First-principles data

Q: What does HSE06 hybrid DFT give for tetragonal barium titanium oxide in No. 99?
A: The calculated smallest direct gap is 3.738 eV.
In experiments on BaTiO3 (P4mm), the smallest direct gap is 3.05 eV (tetragonal, single crystal, 298 K, from k^2 extrapolation, optical absorption edge).